First-principles data

With r2SCAN+rVV10, we obtain for the etch step (*Si)2SiBr2 + HBr(g) → (*Si)SiBr3 + *SiH (HBr breaking the Si-Si back bond; once the site has reacted with 1 Br2) on Si(100)-(2×1), with one Br on each dimer atom (1.18 nm² cell) (remark: not checked against measurements; includes the strain of a crowded layer; one ligand starts as a bridge to another atom) an initial-state adsorption energy E_ads (negative values indicate binding) of -0.24 eV.